Simulation summary

| crystal | space group | system | method | result |
|---|---|---|---|---|
| wurtzite-stannite Cu$_2$MgSiSe$_4$ | - | Ge$_\text{Si}$, sublattice concentration 1/4 | r²SCAN | ΔE$_{sub}$ 0.51 eV |
| TaCrGaC (tantalum chromium gallium carbide) | P$\bar{6}$m2, #187 | W$_\text{Ta}$, sublattice concentration 1/8 | GGA-PBEsol | near-Fermi-level density of states (DOS, window half-width ≈ 0.4 eV) 0.699 states/eV per atom; net spin magnetisation per cell 0.000 Bohr magnetons; highest spin magnetic moment among all atomic sites 0.000 Bohr magnetons |